Computed values

When the reaction N-H* + Ru(EtCp)2 → N-Ru(EtCp)* + EtCpH (Ru(EtCp)2 = bis(ethylcyclopentadienyl)ruthenium) at a full inhibitor layer of butylamine (bound by BuNH2 → C4H11N*; 1.7 per nm²) on amorphous Si₃N₄ surface with 4.3 NH₂ nm⁻² and 4.3 NH nm⁻² (1.16 nm² cell, gas at 10 Pa) is calculated with transition-state theory on r²SCAN+rVV10 (remark: not checked against measurements; an unconfirmed saddle; its edge-sharing tetrahedra may be unusually reactive; one patch of a glass that a learned potential made; the slab has a lower form; with estimated vibrations), the Arrhenius E_a of the reaction from the adsorbed state at 250 °C is 2.50 eV, the log₁₀ of the Arrhenius prefactor for the surface reaction starting from the adsorbed state, in s⁻¹, at 250 °C is 12.9, the log10 of the rate constant from the adsorbed state in s⁻¹ at 250 °C is -11.2, the log10 of the back-reaction rate constant in s⁻¹ at 250 °C is 9.1 and the log10 of the reactive uptake coefficient at 250 °C is -19.8. When wurtzite GaN with 6.25% Zn and 2.08% Mo on the cation sublattice (stress-free, one quasi-random Ga44Zn3MoN48 cell) is calculated with r²SCAN+rVV10, the ρ is 6.114 g/cm³, the effective polar phonon frequency (⊥ c) is 535 cm⁻¹ and the effective polar optical phonon frequency parallel to the c axis is 499 cm⁻¹.